Task: estimate the SevenNet-l3i5 (machine-learned potential) result for orthorhombic TiRe₃Pd₁₀Cu₂ in Pmmm.
Answer: G_VRH 51.01 GPa, polycrystalline Young's modulus (Hill) 140.4 GPa, maximum phonon frequency at Γ (simulation cell) 221.1 cm-1, excess enthalpy over a mechanical mixture of I4/mmm Ti₂Pd₅Cu and I4/mmm Re₂Pd₅Cu -13.31 meV per atom, ν (Hill average) 0.376 and longitudinal sound speed in the polycrystalline material 4.530 km s⁻¹